DFT results

NaSbO<sub>3</sub>–PbTi<sub>0.25</sub>Ge<sub>0.75</sub>O<sub>3</sub> heterointerface (substrate: LSAT(001))
functional: a dielectric-dependent hybrid + SOC
valence band step from PbTi<sub>0.25</sub>Ge<sub>0.75</sub>O<sub>3</sub> to NaSbO<sub>3</sub>: -1.81 eV
calculated E<sub>g</sub>(NaSbO<sub>3</sub>): 3.63 eV
calculated E<sub>g</sub>(PbTi<sub>0.25</sub>Ge<sub>0.75</sub>O<sub>3</sub>): 2.77 eV